| compound | symmetry | theory | remark | lowest zone-center optical phonon frequency (negative if imaginary) [1/cm] |
|---|---|---|---|---|
| Hg2SSe | P3m1 | DFT (r2SCAN) | - | 19.36 |
| MnNiIrPt | Pmmm, No. 47 | hybrid DFT (HSE06) | doubtful | 108.9 |